First-principles data

| compound | system | method | bond length from Ca to the ligand's sulfuryl O [Å] | shortest bond length from Ca to water [Å] | longest bond length from Ca to water [Å] |
|---|---|---|---|---|---|
| [Ca(HSO4)(H2O)7]+ in aqueous media | square antiprismatic, singlet, ligand bound by 1 sulfuryl O, protonated at sulfuryl O; ligand, in any protonation state: sulfate | B3LYP-D4/C-PCM with no outer waters | 2.455 | 2.447 | 2.585 |